Computed values

We ran HSE06 hybrid DFT on B on Si's site with added H near the interface of nitrided SiO2 on the polar faces of 4H-SiC (3.7 Å into the 4H-SiC from interface 1, the Si face, (0001), of 4H-SiC against nitrided SiO2) (remark: one site in one model; this method missed its lab check) and found that its isotropic 11B hyperfine splitting constant of the atom bearing the most spin density, in the -1 charge state is 41.8 MHz.